[LDA] wurtzite AlN co-doped with Mg (8.33% of cation sites) and Zr (8.33% of cation sites), (0001) film at -1% biaxial strain, one quasi-random Al40Mg4Zr4N48 cell, uniform polarization reversal through the layered hexagonal structure (remark: the same calculation in r2SCAN+rVV10 missed its lab check; real films switch at far lower fields): forward-switching intrinsic Ec, from the steepest gradient of the energy–polarization path = 31.9 MV/cm, Ec,int from the path's maximum slope, backward direction = 31.2 MV/cm
[LDA] wurtzite Al0.67Sc0.33N alloyed with Y at 16.7% of the cation sites, (0001) film at -1% biaxial strain, one quasi-random Al24Sc16Y8N48 cell, uniform polarization reversal through the layered hexagonal structure (remark: the same calculation in r2SCAN+rVV10 missed its lab check; real films switch at far lower fields): forward-switching intrinsic Ec, from the steepest gradient of the energy–polarization path = 18.2 MV/cm, Ec,int from the path's maximum slope, backward direction = 17.9 MV/cm
[r2SCAN] polar orthorhombic (Pca21) ZrO2 with Sc on 12.5% of the cation sites and compensating vacancies on 3.12% of the O sites, (001) film at 0% biaxial strain, one quasi-random Zr28Sc4O62 cell, uniform polarization reversal through the tetragonal structure (remark: the same calculation in r2SCAN+rVV10 missed its lab check; real films switch at far lower fields): forward-switching intrinsic Ec, from the steepest gradient of the energy–polarization path = 4.2 MV/cm, Ec,int from the path's maximum slope, backward direction = 3.3 MV/cm
[LDA] polar orthorhombic (space group No. 29) ZrO2 with Sc on 6.25% of cation sites, compensating V_O on 1.56% and uncompensated V_O on 3.12% of O sites, stress-free, one quasi-random Zr30Sc2O61 cell, uniform polarization reversal with oxygen crossing the cation planes, through Pbcm (remark: the same calculation in r2SCAN+rVV10 missed its lab check; real films switch at far lower fields): forward-switching intrinsic Ec, from the steepest gradient of the energy–polarization path = 13.1 MV/cm, Ec,int from the path's maximum slope, backward direction = 12.7 MV/cm
[PBEsol] Pca2₁ Hf0.75Zr0.25O2 with 12.5% Sc on cation sites, compensated by vacancies on 3.12% of O sites, stress-free, one quasi-random Hf21Zr7Sc4O62 cell, uniform polarization reversal with oxygen crossing the cation planes, through Pbcm (remark: the same calculation in r2SCAN+rVV10 missed its lab check; real films switch at far lower fields): forward-switching intrinsic Ec, from the steepest gradient of the energy–polarization path = 19.1 MV/cm, Ec,int from the path's maximum slope, backward direction = 21.1 MV/cm
[r2SCAN+rVV10] Pca2₁ ZrO2 with 6.25% Ca on cation sites, compensated by vacancies on 3.12% of O sites, (001) film at 0% biaxial strain, one quasi-random Zr30Ca2O62 cell, uniform polarization reversal with oxygen crossing the cation planes, through Pbcm (remark: this method missed its lab check; the polar phase is strongly distorted; real films switch at far lower fields): forward-switching intrinsic Ec, from the steepest gradient of the energy–polarization path = 15.2 MV/cm, Ec,int from the path's maximum slope, backward direction = 19.5 MV/cm
[LDA] wurtzite ZnO with Hf on 4.17% of the cation sites and compensating vacancies on 4.17% of the cation sites, stress-free, one quasi-random Zn44Hf2O48 cell, uniform polarization reversal through the layered hexagonal structure (remark: the same calculation in r2SCAN+rVV10 missed its lab check; real films switch at far lower fields): forward-switching intrinsic Ec, from the steepest gradient of the energy–polarization path = 13.1 MV/cm, Ec,int from the path's maximum slope, backward direction = 12.8 MV/cm
[LDA] polar orthorhombic (Pca21) Hf0.5Zr0.5O2 with Er on 6.25% of the cation sites and compensating vacancies on 1.56% of the O sites, (111) film at +2% biaxial strain, one quasi-random Hf15Zr15Er2O63 cell, uniform polarization reversal with the polar and spacer layers swapping roles (remark: the same calculation in r2SCAN+rVV10 missed its lab check; real films switch at far lower fields): forward-switching intrinsic Ec, from the steepest gradient of the energy–polarization path = 7.3 MV/cm, Ec,int from the path's maximum slope, backward direction = 5.4 MV/cm
[r2SCAN+rVV10] Pca2₁ Hf0.5Zr0.5O2 with 6.25% Ca on cation sites, compensated by vacancies on 3.12% of O sites, (001) film at -2% biaxial strain, one quasi-random Hf15Zr15Ca2O62 cell, uniform polarization reversal with the polar and spacer layers swapping roles (remark: this method missed its lab check; real films switch at far lower fields): forward-switching intrinsic Ec, from the steepest gradient of the energy–polarization path = 8.8 MV/cm, Ec,int from the path's maximum slope, backward direction = 3.5 MV/cm
[r2SCAN+rVV10] wurtzite GaN co-doped with Mg (8.33% of cation sites) and Zr (8.33% of cation sites), (0001) film at +2% biaxial strain, one quasi-random Ga40Mg4Zr4N48 cell, uniform polarization reversal through the layered hexagonal structure (remark: this method missed its lab check; real films switch at far lower fields): forward-switching intrinsic Ec, from the steepest gradient of the energy–polarization path = 28.1 MV/cm, Ec,int from the path's maximum slope, backward direction = 28.0 MV/cm
[PBEsol] polar orthorhombic (Pca21) HfO2 with Sc on 12.5% of the cation sites and W on 6.25% of the cation sites, stress-free, one quasi-random Hf26Sc4W2O64 cell, uniform polarization reversal with oxygen crossing the cation planes, through Pbcm (remark: the same calculation in r2SCAN+rVV10 missed its lab check; real films switch at far lower fields): forward-switching intrinsic Ec, from the steepest gradient of the energy–polarization path = 19.9 MV/cm, Ec,int from the path's maximum slope, backward direction = 21.0 MV/cm
[LDA] wurtzite Al0.75Sc0.25N co-doped with Mg (4.17% of cation sites) and Hf (4.17% of cation sites), stress-free, one quasi-random Al32Sc12Hf2Mg2N48 cell, uniform polarization reversal through the layered hexagonal structure (remark: the same calculation in r2SCAN+rVV10 missed its lab check; real films switch at far lower fields): forward-switching intrinsic Ec, from the steepest gradient of the energy–polarization path = 9.0 MV/cm, Ec,int from the path's maximum slope, backward direction = 8.0 MV/cm